{"compound": "BeCuGaSe₃", "space_group": "Cc", "system": "+1% biaxial strain in the (001) plane, other dimensions held", "method": "HSE06", "avg. NN distance r_NN [Å]": 2.296, "shortest center-to-vertex distance in the Be coordination polyhedron [Å]": 2.211, "longest Be–neighbour distance in the first coordination sphere [Å]": 2.305}
{"compound": "C₅N₄", "space_group": "R3c", "system": "+4.5% shear strain between [1-100] and [11-20]", "method": "HSE06+D3", "avg. NN distance r_NN [Å]": 1.185, "shortest center-to-vertex distance in the N coordination polyhedron [Å]": 1.147, "longest N–neighbour distance in the first coordination sphere [Å]": 1.148}
{"compound": "Cd3Y3RhCuZn", "space_group": "P-62c", "system": "on the lattice of Mg3Y3RhCuZn", "method": "r2SCAN", "avg. NN distance r_NN [Å]": 2.843, "mean distance d_avg of the 12 nearest atoms from the Cd site [Å]": 3.115}
{"compound": "Hf₅C₄O", "space_group": "R3̄m", "system": "on the lattice of Ti5C4O", "method": "r2SCAN", "avg. NN distance r_NN [Å]": 2.139, "mean distance d_avg of the 6 nearest atoms from the Hf site [Å]": 2.163}
{"compound": "PtB", "space_group": "I4/mmm", "system": "+1.8% shear strain between [110] and [001]", "method": "r2SCAN", "avg. NN distance r_NN [Å]": 1.935, "shortest center-to-vertex distance in the B coordination polyhedron [Å]": 1.707, "longest B–neighbour distance in the first coordination sphere [Å]": 1.707}
{"compound": "SnPbSi₄CGe₅", "space_group": "R3", "system": "+2.4% biaxial strain in the (0001) plane, other dimensions held", "method": "r2SCAN", "avg. NN distance r_NN [Å]": 2.295, "shortest center-to-vertex distance in the Sn coordination polyhedron [Å]": 2.374, "longest Sn–neighbour distance in the first coordination sphere [Å]": 2.612}
{"compound": "CrAsS2", "space_group": "C2/m", "system": "on the lattice of CrSbS2", "method": "r2SCAN", "avg. NN distance r_NN [Å]": 2.478, "mean distance d_avg of the 2 nearest atoms from the As site [Å]": 2.660}
{"compound": "Ta₅BSn₃", "space_group": "P6₃/mcm", "system": "on the lattice of Zr5BSn3", "method": "r2SCAN", "avg. NN distance r_NN [Å]": 2.659, "mean radius of the first coordination shell around the tantalum site [Å]": 2.779}